Calculated properties

crystal	theory	remark	result
a-Al2O3–TiO2 (78.6 mol% Al2O3, 21.4 mol% TiO2)	r2SCAN+rVV10	a learned potential made the glass	dens. 3.298 g/cm^3; Young's modulus (Y) 166.942 GPa; average coordination number of the cations 4.733; average nearest-neighbor bond length 1.829 Å; formation energy per atom (E_form) -3.239 eV atom⁻¹
a-SnO2–HfO2 (71 mol% SnO2, 29 mol% HfO2)	r2SCAN+rVV10	a learned potential made the glass	dens. 7.340 g/cm^3; Young's modulus (Y) 123.314 GPa; average coordination number of the cations 6.089; average nearest-neighbor bond length 2.080 Å; formation energy per atom (E_form) -2.300 eV atom⁻¹
amorphous Al70La30 oxide	r2SCAN+rVV10	a learned potential made the glass	dens. 4.305 g/cm^3; Young's modulus (Y) 105.812 GPa; average coordination number of the cations 5.133; average nearest-neighbor bond length 2.084 Å; formation energy per atom (E_form) -3.399 eV atom⁻¹
a-Al0.55Hf0.45O1.17N0.37	r2SCAN+rVV10	a learned potential made the glass	dens. 6.658 g/cm^3; Young's modulus (Y) 164.247 GPa; average coordination number of the cations 5.080; average nearest-neighbor bond length 1.981 Å; formation energy per atom (E_form) -2.938 eV atom⁻¹
a-La2O3–TiO2–Ta2O5–WO3 (22 mol% La2O3, 42.6 mol% TiO2, 19.9 mol% Ta2O5, 15.6 mol% WO3)	r2SCAN+rVV10	a learned potential made the glass	dens. 6.305 g/cm^3; Young's modulus (Y) 88.136 GPa; average coordination number of the cations 6.296; average nearest-neighbor bond length 2.164 Å; formation energy per atom (E_form) -3.271 eV atom⁻¹
a-SiO2–CaO (63 mol% SiO2, 37 mol% CaO)	r2SCAN+rVV10	a learned potential made the glass	mass density ρm 2.70 g/cm^3
a-Ge12Si26As14Te48 (at.%)	r2SCAN+rVV10	a learned potential made the glass	mass density ρm 4.57 g/cm^3
amorphous In6Se94	r2SCAN+rVV10	a learned potential made the glass	dens. 4.408 g/cm^3; Young's modulus (Y) 13.709 GPa; mean coordination number ⟨r⟩ 2.203; average nearest-neighbor bond length 2.429 Å; formation energy per atom (E_form) 0.006 eV atom⁻¹
amorphous Ni57.5Nb42.5 alloy (at.%)	r²SCAN	a learned potential made the glass	mass density ρm 8.85 g/cm^3
a-Si0.83Ca0.17O0.55N0.86	r2SCAN+rVV10	a learned potential made the glass	dens. 2.833 g/cm^3; Young's modulus (Y) 147.773 GPa; average coordination number of the cations 4.352; average nearest-neighbor bond length 1.895 Å; formation energy per atom (E_form) -1.827 eV atom⁻¹
a-As39Te61 (at.%)	a learned potential	-	dens. 5.463 g/cm^3; atomic number density 30.730 atoms/nm³; average coordination 2.589
amorphous Ga14Si9S67Te10	a learned potential	-	dens. 2.773 g/cm^3; atomic number density 35.894 atoms/nm³; average coordination 2.522
amorphous Si95Sc5 oxide	a learned potential	-	dens. 2.204 g/cm^3; atomic number density 65.234 atoms/nm³; average coordination number of the cations 4.039
a-SnO2–ZnO–Al2O3 (43.8 mol% SnO2, 37.9 mol% ZnO, 18.3 mol% Al2O3)	r2SCAN+rVV10	a learned potential made the glass	dens. 5.382 g/cm^3; Young's modulus (Y) 128.569 GPa; average coordination number of the cations 5.081; average nearest-neighbor bond length 1.978 Å; formation energy per atom (E_form) -2.151 eV atom⁻¹
a-Y0.7Al0.11Zr0.1Hf0.09O1.32N0.18	r2SCAN+rVV10	a learned potential made the glass	mass density ρm 5.40 g/cm^3
amorphous Si74B26 oxide	r2SCAN+rVV10	a learned potential made the glass	dens. 2.170 g/cm^3; Young's modulus (Y) 54.556 GPa; average coordination number of the cations 3.738; average nearest-neighbor bond length 1.569 Å; formation energy per atom (E_form) -2.846 eV atom⁻¹